Simulation summary

Task: estimate the PET-OMAD-S (machine-learned potential) result for P4SSc8Se3 in Fmm2, No. 42.
Answer: transverse speed of sound in a polycrystal 3.792 km/s and elastic Debye temperature 471.6 K